Computed values

When the 6-cation-layer α-Ga₂O₃(112̄0) slab (corundum, R3̄c) in vacuum (H₂O adsorbed on both surfaces at 4 per 39 Å² each, indexed to lattice parameters 5.0, 5.0 and 13.4 Å) is calculated with r2SCAN on r2SCAN+rVV10 geometries (remark: not checked against measurements), the energy relative to the bulk β (C2/m) phase and free H2O at 0 K is -72.9 meV per cation and the energy of the crystal that it was cut from relative to the bulk β (C2/m) phase is 28.6 meV per cation.